First-principles data

1. initially clean (100) surface of MgO after 5.7 O per nm² have each been replaced by 2 F, reaction O(surface) + F2(g) → 2 F(surface) + 1/2 O2(g), 1.41 nm² cell: rev-vdW-DF2//r2SCAN+rVV10 (remark: not checked against measurements; a rebuilt layer, which a real surface needn't reach) mean reaction energy (from zero up to this coverage) -5.15 eV
2. amorphous HfO2 surface with an OH density of 6.7 nm⁻², reaction O-H* + Hf(MeCp)2Me2 → O-Hf(MeCp)2Me* + CH4 (Hf(MeCp)2Me2 = dimethylbis(methylcyclopentadienyl)hafnium) at a full inhibitor layer of bis(dimethylamino)dimethylsilane (bound by SiMe2(NMe2)2 + H* → SiC4H12N* + C2H7N; 1.7 per nm²), 1.19 nm² cell, gas at 10 Pa: transition-state theory on optB88-vdW//r2SCAN+rVV10 (remark: not checked against measurements; crowded by its periodic images; one patch of a glass that a learned potential made; with estimated vibrations) Arrhenius activation energy of the reaction from the adsorbed state (250 °C) 1.73 eV, log10 of the rate constant of the reaction from the adsorbed state in s⁻¹ (250 °C) -5.4
3. α-quartz SiO2(0001) with 9.7 geminal OH groups per nm², etch step (*O)2Si(OH)2 + HCl(g) → (*O)SiCl(OH)2 + *OH (HCl breaking the Si-O back bond), 1.44 nm² cell: transition-state theory on r2SCAN+rVV10 (remark: this method missed its lab check on barriers) log10 of the rate of crossing the barrier in s⁻¹ (from the gas at 1 Torr, per free site, 25 °C) -24.0, log10 of the rate of crossing the barrier in s⁻¹ (from the gas at 1 Torr, per free site, 250 °C) -12.8, log10 of the rate of crossing the barrier in s⁻¹ (from the gas at 1 Torr, per free site, 600 °C) -6.7, log10 of the rate constant of crossing the barrier in s⁻¹ (from the adsorbed state, 25 °C) -18.8, log10 of the rate constant of crossing the barrier in s⁻¹ (from the adsorbed state, 250 °C) -5.9, log10 of the rate constant of crossing the barrier in s⁻¹ (from the adsorbed state, 600 °C) 1.0
4. amorphous In-Zn oxide (In:Zn = 1:5), Zn atom (bonded to 4 O at 2.01 to 2.04 Å), defect-free, quenched sample 1: r2SCAN (remark: such values missed their lab check; a learned potential made the glass) quadrupole coupling C_Q of ⁶⁷Zn -14.7 MHz, field-gradient asymmetry η 0.15